First-principles data

- CuSbO3F [P-1, triclinic]: DFT (r2SCAN) VB1–VB2 splitting in the spin channel of the VBM 0.05 eV